NdMn₁₂ (space group #119) by r²SCAN => 400–700 nm absorption cross section per volume of a sphere in water in the small-particle limit 15 μm²/μm³, 700–1350 nm absorption cross section per volume of a sphere in water in the small-particle limit 4.8 μm²/μm³
Ti₂V₂Mo₃ (space group #12) by r²SCAN => density of states at the Fermi level 0.91 per eV per atom
RbAgNdCl₅ (space group #15) by r2SCAN+rVV10 => ΔHf -2.1 eV per atom
Nb₂RhPd (space group #123) by r²SCAN => niobium 4d density of states at the Fermi energy per eV per niobium atom 1.12, rhodium 4d density of states at the Fermi energy per eV per rhodium atom 0.49, palladium 4d density of states at the Fermi energy per eV per palladium atom 0.26